Computed values

r²SCAN's bands fitted to HSE06's (with spin-orbit coupling) predicts that In2GaAlSiTe4 in P1 (temperature: 600, bands: hse06, carriers: electrons, doping: 19) has an energy gap E_g of the band structure used, at the HSE06+SOC level of 1.70 eV.
r²SCAN's bands fitted to HSE06's (with spin-orbit coupling) predicts that YAuTe2 in P3m1 (temperature: 900, bands: hse06, carriers: holes, doping: 19) has an energy gap E_g of the band structure used, at the HSE06+SOC level of 1.00 eV.
r²SCAN's bands fitted to HSE06's (with spin-orbit coupling) predicts that the barium cerium telluride Ba3CeTe7 in Imm2 (temperature: 600, bands: hse06, carriers: holes, doping: 19) has an energy gap E_g of the band structure used, at the HSE06+SOC level of 0.80 eV.
r²SCAN's bands fitted to HSE06's (with spin-orbit coupling) gives Ag2CdGeTe4 in I-4 (temperature: 300, bands: hse06, carriers: electrons, doping: 19) an energy gap E_g of the band structure used, at the HSE06+SOC level of 0.75 eV.
r²SCAN's bands fitted to HSE06's (with spin-orbit coupling) predicts that Mg5SiSb2 in R-3m (temperature: 300, bands: hse06, carriers: electrons, doping: 19) has an energy gap E_g of the band structure used, at the HSE06+SOC level of 0.54 eV.
r²SCAN's bands fitted to HSE06's (with spin-orbit coupling) gives 2H-molybdenum(IV) telluride in P6_3/mmc an energy gap E_g of the band structure used, at the HSE06+SOC level of 1.15 eV.
r²SCAN's bands fitted to HSE06's (with spin-orbit coupling) predicts that InS (indium(II) sulfide) in Pnnm (temperature: 600, bands: hse06, carriers: electrons, doping: 19) has an energy gap E_g of the band structure used, at the HSE06+SOC level of 2.20 eV.
r²SCAN's bands fitted to HSE06's (with spin-orbit coupling) gives the lithium lanthanum arsenide Li6LaAs3 in R-3m (temperature: 900, bands: hse06, carriers: electrons, doping: 19) an energy gap E_g of the band structure used, at the HSE06+SOC level of 0.83 eV.
r²SCAN's bands fitted to HSE06's (with spin-orbit coupling) gives the mercury selenide HgSe2 in P3_121 (temperature: 600, bands: hse06, carriers: electrons, doping: 19) an energy gap E_g of the band structure used, at the HSE06+SOC level of 1.65 eV.
r²SCAN's bands fitted to HSE06's (with spin-orbit coupling) predicts that NaInSb3As in Pnma (temperature: 300, bands: hse06, carriers: electrons, doping: 19) has an energy gap E_g of the band structure used, at the HSE06+SOC level of 0.67 eV.
r²SCAN's bands fitted to HSE06's (with spin-orbit coupling) predicts that TiAuIn intermetallic in F-43m (temperature: 300, bands: hse06, carriers: holes, doping: 19) has an energy gap E_g of the band structure used, at the HSE06+SOC level of 0.67 eV.
r²SCAN's bands fitted to HSE06's (with spin-orbit coupling) predicts that LiTiPdIn intermetallic in F-43m (temperature: 600, bands: hse06, carriers: holes, doping: 19) has an energy gap E_g of the band structure used, at the HSE06+SOC level of 0.82 eV.
r²SCAN's bands fitted to HSE06's (with spin-orbit coupling) predicts that the sodium lead lanthanum selenide NaPb4LaSe6 in I4_1/amd (temperature: 600, bands: hse06, carriers: holes, doping: 19) has an energy gap E_g of the band structure used, at the HSE06+SOC level of 0.86 eV.
r²SCAN's bands fitted to HSE06's (with spin-orbit coupling) gives the strontium bismuth telluride Sr4Bi2Te in I-42d (temperature: 600, bands: hse06, carriers: electrons, doping: 19) an energy gap E_g of the band structure used, at the HSE06+SOC level of 0.97 eV.
r²SCAN's bands fitted to HSE06's (with spin-orbit coupling) gives CdZnSb3As in P41 (temperature: 600, bands: hse06, carriers: electrons, doping: 19) an energy gap E_g of the band structure used, at the HSE06+SOC level of 0.92 eV.
r²SCAN's bands fitted to HSE06's (with spin-orbit coupling) predicts that TlScSe2 in R-3m (temperature: 300, bands: hse06, carriers: electrons, doping: 19) has an energy gap E_g of the band structure used, at the HSE06+SOC level of 0.88 eV.
r²SCAN's bands fitted to HSE06's (with spin-orbit coupling) predicts that CuSbTe2 in Pnma (temperature: 600, bands: hse06, carriers: electrons, doping: 19) has an energy gap E_g of the band structure used, at the HSE06+SOC level of 0.63 eV.
r²SCAN's bands fitted to HSE06's (with spin-orbit coupling) gives V2O5 (divanadium pentoxide) in P4/n (temperature: 900, bands: hse06, carriers: electrons, doping: 19) an energy gap E_g of the band structure used, at the HSE06+SOC level of 2.70 eV.
r²SCAN's bands fitted to HSE06's (with spin-orbit coupling) gives the yttrium bismuth telluride YBiTe3 in Fddd (temperature: 600, bands: hse06, carriers: holes, doping: 19) an energy gap E_g of the band structure used, at the HSE06+SOC level of 1.10 eV.
r²SCAN's bands fitted to HSE06's (with spin-orbit coupling) predicts that AgZn2AlTe4 in I-42m has an energy gap E_g of the band structure used, at the HSE06+SOC level of 1.85 eV.
r²SCAN's bands fitted to HSE06's (with spin-orbit coupling) predicts that Se5S in P2/c (temperature: 600, bands: hse06, carriers: electrons, doping: 19) has an energy gap E_g of the band structure used, at the HSE06+SOC level of 1.56 eV.
r²SCAN's bands fitted to HSE06's (with spin-orbit coupling) gives cinnabar mercury(II) telluride (temperature: 300, bands: hse06, carriers: holes, doping: 19) an energy gap E_g of the band structure used, at the HSE06+SOC level of 0.91 eV.
r²SCAN's bands fitted to HSE06's (with spin-orbit coupling) predicts that the lanthanum platinum antimonide LaPtSb in F-43m (temperature: 900, bands: hse06, carriers: holes, doping: 19) has an energy gap E_g of the band structure used, at the HSE06+SOC level of 0.58 eV.
r²SCAN's bands fitted to HSE06's (with spin-orbit coupling) gives ZrI2 (zirconium(II) iodide) in R-3m (temperature: 600, bands: hse06, carriers: electrons, doping: 19) an energy gap E_g of the band structure used, at the HSE06+SOC level of 0.80 eV.